At the GGA-PBEsol level, AuMnS₂ (R3̄m, no. 166) shows a density of states within about 0.2 eV of the Fermi energy of 0.300 states/eV per atom, a mean Fermi velocity ⟨v_F⟩ of 2.548 10⁵ m/s, a spin polarization near E_F of -69.41 %, a VRH shear modulus G of 43.02 GPa, an isotropic Young's modulus in the Voigt–Reuss–Hill (VRH) scheme of 114.1 GPa and a c11 of 140.8 GPa.
According to vdW-DF2, Nd2CuO4-type La₂PdO₄ has a density of states within about 0.2 eV of the Fermi energy of 0.526 states/eV per atom.
According to TASK, Au₃Zn₂Al (Cmmm, no. 65) (at 10 GPa) has a density of states within about 0.2 eV of the Fermi energy of 0.197 states/eV per atom.
According to WC, Ca₂Ni₃As (R3̄m, no. 166) (on the lattice of Ca2Rh3As) has a density of states within about 0.2 eV of the Fermi energy of 0.636 states/eV per atom.
According to HSEsol, TiNbGe (P4/nmm) has a density of states within about 0.2 eV of the Fermi energy of 0.459 states/eV per atom.
At the r²SCAN level, VNi (Cmmm) (on the lattice of VRh) shows a density of states within about 0.2 eV of the Fermi energy of 1.510 states/eV per atom and a mean Fermi velocity ⟨v_F⟩ of 1.875 10⁵ m/s.
At the GGA-PBEsol level, Zr₄GaO₂S (P6̄m2, no. 187) shows a density of states within about 0.2 eV of the Fermi energy of 0.587 states/eV per atom, a VRH shear modulus G of 80.76 GPa, an isotropic Young's modulus in the Voigt–Reuss–Hill (VRH) scheme of 208.6 GPa, a c11 of 248.8 GPa, a c12 of 104.5 GPa and a c13 of 136.5 GPa.
According to rev-vdW-DF2, Y₂RuNiZn (Imm2, no. 44) (+2% biaxial strain in the (001) plane) has a density of states within about 0.2 eV of the Fermi energy of 0.717 states/eV per atom.
At the LDA level, Ti₂Zn (P6₃/mmc, no. 194) (on the lattice of Ti2Al) shows a density of states within about 0.2 eV of the Fermi energy of 1.703 states/eV per atom and a largest atomic spin magnetic moment of 0.000 μ_B.
At the HSE12 level, ZrPd₂ (Fddd, no. 70) shows a density of states within about 0.2 eV of the Fermi energy of 0.161 states/eV per atom.
According to TPSS, ZrNbAlC (P3̄m1, no. 164) has a density of states within about 0.2 eV of the Fermi energy of 0.339 states/eV per atom and a relative energy E_rel (reference: P63mc structure) of 23.78 meV/atom.
According to LAK, ScV₂B₆ (P6/mmm, no. 191) has a density of states within about 0.2 eV of the Fermi energy of 0.301 states/eV per atom.
At the revTPSS level, MgCdSSe (P4/mmm, no. 123) shows a density of states within about 0.2 eV of the Fermi energy of 0.069 states/eV per atom.
At the LDA level, Rh3Cd2Sb (P-3m1) (on the lattice of Rh3Zn2Sb) shows a density of states within about 0.2 eV of the Fermi energy of 0.593 states/eV per atom.
According to GGA-PBEsol, V3Pb (Cmcm) (on the lattice of Ti3Pb) has a density of states within about 0.2 eV of the Fermi energy of 1.225 states/eV per atom.
According to GGA-PBEsol, C15 Laves phase BaPd₂ (Fd3̄m, no. 227) has a density of states within about 0.2 eV of the Fermi energy of 0.273 states/eV per atom, a direction-averaged Drude plasma frequency of 2.006 eV and a (ρλ)_avg over directions of 53.93 10⁻¹⁶ Ω m².
According to GGA-PBEsol, IrRh₂Al₄ (Cmmm, no. 65) has a density of states within about 0.2 eV of the Fermi energy of 0.377 states/eV per atom, a VRH shear modulus G of 86.04 GPa, an isotropic Young's modulus in the Voigt–Reuss–Hill (VRH) scheme of 222.9 GPa, a Poisson's ratio (Voigt–Reuss–Hill average) of 0.296, a longitudinal sound speed in the polycrystalline material of 6.014 km s⁻¹ and a speed of sound (shear waves, polycrystal) of 3.239 km s⁻¹.
At the HSE level, NiAs-type SnCu (P63/mmc) (+2.4% biaxial strain in the (10-10) plane, other dimensions held) (remark: doubtful: the k-mesh, or the interpolation on it, may be too coarse) shows a density of states within about 0.2 eV of the Fermi energy of 0.289 states/eV per atom and a mean Fermi velocity ⟨v_F⟩ of 12.82 10⁵ m/s.
According to WC, TaW4Ru (Cmm2) has a density of states within about 0.2 eV of the Fermi energy of 0.827 states/eV per atom.
According to rev-vdW-DF2, TiVGe (I4/mmm) has a density of states within about 0.2 eV of the Fermi energy of 0.596 states/eV per atom.
According to rev-vdW-DF2, Sc3Ru2Au (Cmmm) has a density of states within about 0.2 eV of the Fermi energy of 0.321 states/eV per atom.
At the LDA level, Zr₂NbC₃ (I4/mmm, no. 139) shows a density of states within about 0.2 eV of the Fermi energy of 0.263 states/eV per atom.
According to LDA, VIr (P2₁/m, no. 11) (remark: doubtful) has a density of states within about 0.2 eV of the Fermi energy of 1.326 states/eV per atom and a mean Fermi velocity ⟨v_F⟩ of 2.873 10⁵ m/s.
At the GGA-PBEsol level, La₃Ga₂ (I4/mmm, no. 139) (+1.5% biaxial strain in the (001) plane) shows a density of states within about 0.2 eV of the Fermi energy of 1.120 states/eV per atom, a strain energy per atom of 1.494 meV/atom and an average in-plane stress (σ_xx + σ_yy)/2 (tensile > 0) of 0.554 GPa.
According to rev-vdW-DF2, AgGaSi₅ (P4/mmm, no. 123) has a density of states within about 0.2 eV of the Fermi energy of 0.370 states/eV per atom.
According to HSE, ScTiRe₄ (F4̄3m, no. 216) has a density of states within about 0.2 eV of the Fermi energy of 0.696 states/eV per atom.
At the rMS-RPBEl level, Ca3Ag2Si (P4/mmm) (on the lattice of Ca3Ag2Ga) shows a density of states within about 0.2 eV of the Fermi energy of 0.477 states/eV per atom.
According to r²SCAN, rhombohedral antimony (+1% biaxial strain in the (11-20) plane) (remark: doubtful: the k-mesh, or the interpolation on it, may be too coarse) has a density of states within about 0.2 eV of the Fermi energy of 0.054 states/eV per atom.
At the HSE level, Ba₂AuCu₂ (R3̄m, no. 166) (remark: doubtful) shows a density of states within about 0.2 eV of the Fermi energy of 0.566 states/eV per atom.
According to r²SCAN, IrSn₂ (I4/mcm, no. 140) has a density of states within about 0.2 eV of the Fermi energy of 0.328 states/eV per atom and a relative energy E_rel (reference: Fm3̄m structure) of 114.6 meV/atom.
At the GGA-PBEsol level, MgLaSn (P6₃/mmc, no. 194) shows a density of states within about 0.2 eV of the Fermi energy of 0.608 states/eV per atom, a VRH shear modulus G of 38.24 GPa, an isotropic Young's modulus in the Voigt–Reuss–Hill (VRH) scheme of 93.26 GPa, a c11 of 115.8 GPa, a c12 of 29.17 GPa and a c13 of 39.55 GPa.
According to GGA-PBEsol, Sc₂ZnIn (P4/mmm, no. 123) (+6.75% shear strain between [100] and [001]) has a density of states within about 0.2 eV of the Fermi energy of 0.776 states/eV per atom, a mean Fermi velocity ⟨v_F⟩ of 2.755 10⁵ m/s, a strain energy per atom of 20.97 meV/atom and a shearing stress (τ) of 4.995 GPa.